Calculated properties

[r2SCAN meta-GGA] nitrogen dangling bond with three Ga neighbours plus an added F atom, near the interface of an Al2O3 on GaN(0001) stack, 1.3 Å from the Al2O3/N-face GaN(000-1) interface (interface 2), on the GaN side (remark: one site in one model; the site was built around H, so may be tight; a lower structure may be missing; the passivant doesn't stay bonded at the defect; the defect moves or rebonds away from this site; its depth differs with its charge; not checked against measurements): binding energy relative to an isolated F atom with the Fermi level at the conduction band minimum of GaN (positive = bound) = 3.74 eV